Within r2SCAN, GdSn2V8SbO28 (P-1) (remark: the magnetic order is undecided) is found to have a net magnetic moment μ of 0.17 Bohr magnetons per atom.
HoNi4Zn (F-43m) was studied in r2SCAN (remark: 4f moments left out), where its net magnetic moment μ equals 0.00 Bohr magnetons per atom.